Simulation summary

Crystal & Space group & Theory & Volume [Å³/atom] \\
\hline
Na$_{3}$NbSe$_{4}$ & I$\bar{4}$3m & r²SCAN+rVV10 & 25 \\
Sc$_{4}$Pb$_{2}$C & I4/mmm & r²SCAN & 22 \\